Within ωB97X-D3(BJ), gaseous AsH2Ph (name: phenylarsine) is found to have a Hirshfeld charge q(As) of 0.11 e, a Hirshfeld charge q per single-atom H ligand on the central As of -0.02 e and a Hirshfeld charge on the phenyl ligand of -0.06 e.